Simulation summary

DFT-LDA predicts that a two-dimensional crystal of PtS₂Se₂Sn has an ionization potential of 6.14 eV.
BLYP predicts that the tetragonal zircon bismuth vanadate(110) surface (10.5 Å thin film) (remark: doubtful: it includes the strain energy of another functional's geometry) has a surface energy of 0.36 J m-2.
DFT (PBE) predicts that rhombohedral GaInO₃ (space group R3c, No. 161) has an enthalpy of mixing ΔH_mix from the R-3c end members Ga₂O₃ and In₂O₃ of 23.35 meV atom⁻¹.
SevenNet-l3i5 (machine-learned potential) predicts that the tetragonal BrKO₄(001) surface (space group I4₁/a, No. 88) (6.5 Å thin film) has a surface energy of 0.12 J m-2.
DFT (PBEsol) predicts that neutral Zr on the Ti site (site 1 of 2) in monoclinic ordered Zr₀.₄Ti₀.₆N (space group C2/m, No. 12) (30 atoms/cell) has a N(E) within ~0.4 eV of EF of 0.389 states/eV per atom.
HSE06@PBE gives the (11-20) surface of PbSnSSe (space group R3m) (10.7 Å film) a calculated band-gap energy of 0.96 eV.
DFT (PBEsol) predicts that S substituting for N in HfWCN (space group P3m1) (11.1% S) has a N(E) within ~0.4 eV of EF of 0.358 states/eV per atom.
MACE-MPA-0 (machine-learned potential) gives the (11-20) surface of Nb2WCN2 (space group P3m1) (4.4 Å film) a surface energy of 2.30 J m-2.
r²SCAN+D3(BJ)-ATM predicts that cubic Ag₄OS (space group P-43m, No. 215) has a volume per atom of 21.3 A^3/atom.
LDA+SOC gives a two-dimensional crystal of CdI2-type magnesium iodide (space group P-3m1, No. 164) (3L) an ionization potential of 6.17 eV.
DFT (PBEsol) gives the orthorhombic N₃NaSi₂(110) surface (space group Cmc2₁, No. 36) (14.3 Å thin film) a mean NN distance of 1.815 Å, a distance between the top and bottom atomic planes of the slab of 13.32 Å and a shortest interatomic distance of 1.648 Å.
HSE06 hybrid DFT gives the monoclinic PdRuSi₂(001) surface (space group P2₁, No. 4) (4.7 Å thin film) a calculated Eg^dir of 0.805 eV.